DFT results

crystal	case	functional	absolute Seebeck coefficient S(T = 600 K) at doping level N = 1e+18 cm⁻³ [μV/K]	absolute Seebeck coefficient S(T = 600 K) at doping level N = 1e+19 cm⁻³ [μV/K]	absolute Seebeck coefficient S(T = 600 K) at doping level N = 1e+20 cm⁻³ [μV/K]	absolute Seebeck coefficient S(T = 600 K) at doping level N = 1e+21 cm⁻³ [μV/K]
marcasite RuP2	hole carriers	HSE06+SOC	604	406	218	92